Simulation summary

[r²SCAN] the asymmetric 42° grain boundary (5 -1 2)/(2 -1 -1) in MnP-type RhSi (remark: a lower structure may exist): excess volume per area = 0.10 Å, shortest Si-Si distance = 2.38 Å, shortest Si-Rh distance = 2.25 Å, shortest Rh-Rh distance = 2.75 Å
[r²SCAN] a-In-Ga-O (cation ratio In:Ga = 1:2), In atom (bonded to 5 O; 3.84 Å from the defect) at an O vacancy (charge 0; the missing O was bonded to 1 In and 2 Ga; nearest metals Ga at 1.4 Å, Ga at 2.0 Å, In at 2.1 Å, Ga at 3.4 Å and Ga at 3.4 Å) (remark: not checked against measurements; a learned potential made the glass; with the core hole its sign may differ): initial-state In 1s binding-energy shift (relative to its element's mean in the defect-free film) = -0.51 eV, initial-state In 1s binding-energy shift (relative to the same atom without the defect) = -0.09 eV
[r2SCAN+rVV10 on rescaled r2SCAN geometries] ZrN (space group Fm-3m, no. 225), C_i diffusion, stable configuration: substitutional C on the N sublattice plus the ejected N atom (remark: not checked against measurements): migration barrier for diffusion in three dimensions (without zero-point energy) = 2.21 eV, migration barrier for diffusion in three dimensions (with zero-point energy from r2SCAN) = 2.19 eV
[ωB97X-D3(BJ)] gaseous Al(CH2SiMe3)Cl2⁻, doublet, anion of: dichloro(trimethylsilylmethyl)aluminium: Hirshfeld charge on the Al atom = 0.12 e, Hirshfeld charge on the trimethylsilylmethyl ligand = -0.43 e, Hirshfeld charge on each Cl atom = -0.35 e, Hirshfeld spin population on the Al atom = 0.75, Hirshfeld spin population on the trimethylsilylmethyl ligand = 0.11, Hirshfeld spin population on each Cl atom = 0.07
[r²SCAN] baddeleyite (ZrO2), Re_Zr defect, total magnetization (μB): 2 for q = +1, 3 for q = 0 (remark: this method missed its lab check): transition level above valence band (+1/0) = 2.43 eV, transition level below conduction band (+1/0) = 1.73 eV
[r²SCAN] α-Al2O3 (space group R-3c), C on O's site next to a vacancy of O, in its lowest form at each charge (remark: the supercell may bias an open shell's anisotropy; not checked against measurements): lowest principal value of the elastic dipole (positive if it expands the crystal) (charge +1, Fermi level at the valence band top) = 7.8 eV, middle principal value of the elastic dipole (positive if it expands the crystal) (charge +1, Fermi level at the valence band top) = 13.0 eV, highest principal value of the elastic dipole (positive if it expands the crystal) (charge +1, Fermi level at the valence band top) = 16.4 eV
[HSE06-D3(BJ)//r2SCAN+rVV10] amorphous SiO2 with 4.1 OH per nm², inhibitor layer of hexafluoroacetylacetone (enol) (bound by Hhfac + OH* → C5HO2F6* + H2O), 1.45 nm² cell (remark: r2SCAN+rVV10 missed its lab check on layers' densities and losses; one patch of a glass that a learned potential made; the full layer is unfavourable at 200 °C and 100 Pa; the slab has a lower form; this layer may not form): reaction energy per added molecule (from 2.1 to 2.8 per nm²) = 0.61 eV, reaction energy per added molecule (from 2.8 to 3.4 per nm²) = 1.33 eV
[GGA-PBEsol] Be/Ti co-substituted wurtzite AlN with cation-site fractions of 16.7% Be and 16.7% Ti, fully relaxed Al32Be8Ti8N48 supercell, one special quasi-random structure (remark: the same calculation in HSE06 missed its lab check): calculated band gap (counting any defect levels) = 1.84 eV
[LAK on r2SCAN geometries] non-crystalline In–Ga–Zn oxide with [In]:[Ga]:[Zn] = 3:1:1, O atom (neighbours Ga at 2.10 Å (which has 5 O), In at 2.16 Å (6 O), In at 2.17 Å (6 O), In at 2.28 Å (4 O); 3.08 Å from the defect) at an O vacancy (charge +1; the missing O was bonded to 4 In; nearest metals In at 2.1 Å, In at 2.2 Å, In at 2.6 Å, In at 2.6 Å and In at 3.7 Å) (remark: a learned potential made the glass; it may ionize in a larger cell; this form is never the stable one in HSE06): net s spin on the atom (in its PAW sphere) = 0.007 electrons, net p spin on the atom (in its PAW sphere) = 0.044 electrons
[r2SCAN-D4/SMD//B3LYP-D4] the aqueous cleavage of the Si-N bond of SiCl(OH)2-NHSiH3 (a cluster model of nitride with leftover Cl) by HF, 3 further explicit waters, etchant at 1 mol/L, associative path (remark: this method missed its lab check): Gibbs energy of the reactant complex relative to the separated reactants (25 °C) = 12.1 kJ/mol, Gibbs energy of the first transition state relative to the separated reactants (Si-F forms and 2 H transfers, 25 °C) = 38.7 kJ/mol, Gibbs energy of the first intermediate relative to the separated reactants (adduct, 25 °C) = 7.8 kJ/mol, Gibbs energy of the second intermediate relative to the separated reactants (adduct, 25 °C) = -17.9 kJ/mol, Gibbs energy of the third transition state relative to the separated reactants (Si-N breaks, 25 °C) = -3.0 kJ/mol, Gibbs energy of the product complex relative to the separated reactants (25 °C) = -52.2 kJ/mol
[rev-vdW-DF2] CH2CCCCH adsorbed on Co/Si-terminated CoSi2(110): shortest bond from adsorbate C to surface Si = 1.87 Å, shortest bond from adsorbate C to surface Co = 1.97 Å, C-H bond length within the adsorbate = 1.09 Å, longest C-C bond length within the adsorbate = 1.48 Å
[RPBE//rev-vdW-DF2] cyclo[C(CH2)CHCHCHCH]* + * → cyclo[C(CH2)CCHCHCH]* + H* on Al3Sc(111) (Al/Sc-terminated) (remark: not checked against measurements): reaction energy (each species adsorbed separately) = 0.25 eV
[rev-vdW-DF2 on r2SCAN+rVV10 geometries] isolated Fe atom on defective free-standing ML 1H-MoTe2 (one V_Te, upper Te sublayer) (remark: the same calculation in r2SCAN+rVV10 missed its lab check): binding energy (at its deepest site, against the free atom, positive if bound) = 4.22 eV, energy relative to the free atom (at the transition state for passing through) = -1.41 eV, energy relative to an adatom on the pristine sheet (at its deepest site) = -2.73 eV, energy relative to an adatom on the pristine sheet (at the transition state for passing through) = 0.08 eV
[ωB97M-V//ωB97X-D3(BJ)] reaction C2F3⁺(g) → C2F2(g) + F⁺(g), parent molecule: trifluorovinyl radical (remark: not checked against measurements; a ground state's spin is unsure): dissociation energy at 0 K = 10.73 eV
[HSE06 on r2SCAN geometries] non-crystalline In–Ga–Zn oxide with [In]:[Ga]:[Zn] = 1:1:2, O atom (bonded to 1 In and 2 Zn at 1.91 to 2.09 Å), quenched sample no. 3, free of defects (remark: such values missed their lab check; a learned potential made the glass): quadrupole coupling C_Q of ¹⁷O = 4.75 MHz
[r2SCAN+rVV10//rev-vdW-DF2] the reaction SiF2N(CH3)2* → SiFN(CH3)2* + F* on Si-terminated tetragonal WSi2(112) (remark: not checked against measurements): reaction energy (each species adsorbed separately) = 0.37 eV
[r2SCAN-D4//ωB97X-D3(BJ)] gaseous Sb(NMe2)2, name: bis(dimethylamido)antimony (remark: not checked against measurements): vertical ionization energy = 6.24 eV, adiabatic ionization energy = 5.95 eV, vertical electron affinity = 0.51 eV, adiabatic electron affinity = 0.99 eV, anion vertical detachment energy = 1.25 eV
[PBE0-D3(BJ)//ωB97X-D3(BJ)] gas-phase dissociative ionization e⁻ + SiF2(OtBu) → SiF2 + OtBu⁺ (rearranged) + 2 e⁻ (remark: not checked against measurements): thermochemical threshold energy at 0 K = 8.87 eV
[transition-state theory on rev-vdW-DF2//r2SCAN+rVV10] clean TiN (100) facet, reaction Ru(tmm)(CO)3 → Ru(tmm)(CO)2* + CO* (Ru(tmm)(CO)3 = tricarbonyl(trimethylenemethane)ruthenium) at a full inhibitor layer of N,N-dimethylaniline (bound by PhNMe2 → C8H10N* + ½ H2; 2.2 per nm²), less one molecule per cell,, 1.78 nm² surface unit cell, gas-phase pressure of 10 Pa (remark: not checked against measurements; its electronic state is in doubt; the product can fall back, so it assumes a further step that takes 1 s; with estimated vibrations): log10 of the net rate per site in s⁻¹, ignoring competing reactions (150 °C) = -7.8, log10 of the net rate per site in s⁻¹, ignoring competing reactions (250 °C) = -8.9, log10 of the net rate per site in s⁻¹, ignoring competing reactions (350 °C) = -9.6
[transition-state theory on rev-vdW-DF2//r2SCAN+rVV10] clean W(110), bis(tert-butylimido)bis(dimethylamido)molybdenum adsorbed on a full inhibitor layer of ethanol (bound by EtOH → C2H5O* + ½ H2; 6.7 per nm²), 1.48 nm² surface unit cell, gas-phase pressure of 10 Pa (remark: not checked against measurements; with estimated vibrations): log10 of the equilibrium fractional coverage by the intact molecule, ignoring reactions (250 °C) = -9.9
[HSE06 on r2SCAN+rVV10 geometries] B:AlN (layered hexagonal, held planar, 25 cat.% B, full dopant columns along [0001]), unstrained Al36B12N48 supercell (remark: not checked against measurements): energy relative to the wurtzite phase = 474.0 meV per formula unit
[ωB97M-V//ωB97X-D3(BJ)] electron-impact dissociative attachment of WBr6 gas forming WBr5 and Br⁻ (remark: not checked against measurements; far from the other functionals): thermochemical threshold energy at 0 K = -2.27 eV
[r2SCAN on r2SCAN+rVV10 geometries] clean Ir(111), surface Ir atom (bonded to H and 9 Ir; 0.1 Å above the adsorbate-free surface's top heavy atom) beside intact adsorbed SiH(NMe2)3, adsorption density 0.98 nm⁻² (remark: at best metastable, as a reacted form is lower): Bader charge of Ir (ground state) = -0.03 e, Bader charge of Ir (with the core hole, counting its charge) = -0.18 e
[RPBE on rescaled r2SCAN geometries] RhAl (space group Pm-3m, no. 221), one B atom captured by the Rh monovacancy, B with 8 Al and 6 Rh neighbors, incl. vacancy formation, μ_B from α-rhombohedral B, μ_Rh from pure Rh (remark: not checked against measurements): solution energy (without zero-point energy) = 4.19 eV
[r2SCAN with HSE06 band edges] sinoite (Si2ON2), Rh_Si defect, best-case growth conditions for incorporation, μ_Rh = -0.3 eV and μ_Si = -1.69 eV with the elemental standard states as zero (remark: not converged with the cell's size; an unsure finite-size correction; not checked against measurements): formation energy with Fermi level at valence band top (charge -3) = 19.15 eV, formation energy with Fermi level at valence band top (charge -4) = 25.14 eV
[LAK on r2SCAN geometries] a-In-Ga-O (cation ratio In:Ga = 1:1), H atom (of a hydroxyl; nearest O at 1.011 and 1.62 Å; its O has Ga at 2.13 Å (which has 5 O), In at 2.24 Å (5 O), In at 2.36 Å (6 O), In at 2.57 Å (6 O)) at interstitial H (charge -1; as a hydroxyl; nearest metals Ga at 2.5 Å, In at 2.6 Å, In at 2.8 Å, In at 2.9 Å and In at 3.0 Å) (remark: such values missed their lab check, which had only other elements; a learned potential made the glass; metals trap two of the electrons, and in HSE06 such forms are almost never as stable as charge +1; includes a lasting rearrangement of the glass): quadrupole coupling C_Q of ²H = 0.167 MHz, field-gradient asymmetry η = 0.07
[ωB97X-D3(BJ)] gas-phase reaction WCl5 + cyclo[OSiH2OSiH2OSiH2] → W(OSiH2OSiH2OSiH2Cl)Cl4, second reactant: a molecular model of a siloxane ring of three Si; surface modeled: silica (remark: the new group bends back onto the metal, which a surface may not allow; the bond is only partly broken in the product): reaction entropy at 298 K and 1 bar = -167.1 J/(mol K), zero-point contribution to the reaction enthalpy = 4.0 kJ/mol
[r²SCAN] InGaZnO4 (space group P2/m, no. 10), Si_Ga defect, +1 charge state, Ga and Zn arranged in ordered rows: Bader charge of O (one atom 1.6 Å from the defect's centre) = -1.51 e, Bader charge of O (mean over 3 atoms 1.7 Å from the defect's centre) = -1.49 e, Bader charge of O (one atom 2.6 Å from the defect's centre) = -1.29 e, Bader charge of Ga (mean over 2 atoms 3.3 Å from the defect's centre) = 1.93 e, Bader charge of Zn (mean over 4 atoms 3.3 Å from the defect's centre) = 1.34 e, Bader charge of In (mean over 3 atoms 3.5 Å from the defect's centre) = 1.95 e
[ωB97M-V//r2SCAN+rVV10] TiCl4 adsorbed on Ge(110), with one H on each top Ge atom, coverage 0.74 per nm², intact (remark: not checked against measurements): adsorption energy (negative if bound) = -0.40 eV
[r²SCAN] wurtzite Al0.67Sc0.33N with Mg on 2.08% of the cation sites and O on 2.08% of the anion sites, stress-free, one quasi-random Al31Sc16MgN47O cell, single domain (remark: not checked against measurements): piezoelectric constant e33 = 2.52 C/m², piezoelectric constant e31 = -0.74 C/m², piezoelectric constant e15 = -0.23 C/m², piezoelectric constant e31,f of a clamped film = -2.37 C/m²
[rev-vdW-DF2 with HSE06 band edges] wurtzite CdS (space group P6_3mc, no. 186), Zn_Cd defect, μi = μi(pure element) for every species (remark: not checked against measurements): formation energy with Fermi level in mid gap = -0.38 eV, most stable charge with Fermi level in mid gap = 0.00 e
[HSE] F dopant at the O site of amorphous In-Ga-O with cation ratio In:Ga = 3:1, O site with Ga–O = 1.91 Å and In–O = 2.20, 2.21, 2.33 Å before defect formation, EF = E_CBM, chemical potentials from ½F2 and ½O2 (remark: a learned potential made the glass; not checked against measurements; one site in one model): formation energy (charge +1) = -0.87 eV, formation energy (charge -1) = 0.72 eV